Computed values

r2SCAN on r2SCAN+rVV10 geometries predicts that an isolated TiO2(001) slab of 6 cation layers cleaved from bulk anatase (I41/amd) ((2×2) cell, 3 HCl(ads)/57 Å² on each side) (remark: not checked against measurements) has a γ_surf (mean of both faces, relative to the crystal and free HCl at 0 K) of 0.06 J/m2 and a total-energy change on adsorption per HCl added to the pristine slab (negative if stabilizing) of -1.322 eV.
LDA on r2SCAN+rVV10 geometries gives an unsupported (011) nanosheet comprising 12 cationic layers of orthorhombic Pca21-Hf0.5Zr0.5O2 (polarization along the c axis, alternating Hf/Zr layers, per 37 Å² surface cell: 3 adsorbed H2O per side, 1 H⁺ moved from the positive to the negative side) (remark: not checked against measurements) a γ_surf (mean of both faces, relative to the crystal and free H2O at 0 K) of -0.50 J/m2, an excess energy over the bulk monoclinic (P21/c) polymorph and free H2O molecules at 0 K of -53.3 meV per cation and an energy of the parent bulk crystal relative to the bulk monoclinic (P21/c) phase of 43.3 meV per cation.